Computed values

V_O defect in the interface region of a-Al$_2$O$_3$ on a-In$_3$GaZn$_2$O$_8$, 2.6 Å into the a-In$_3$GaZn$_2$O$_8$ from interface 1 by TASK (remark: one site in one model; the glass itself may hold the carrier; the defect moves or rebonds away from this site; a lower structure may be missing; the same calculation in HSE06 missed its lab check) -> E$_t$ − E$_v$ (+2/0), a-In$_3$GaZn$_2$O$_8$ 1.30 eV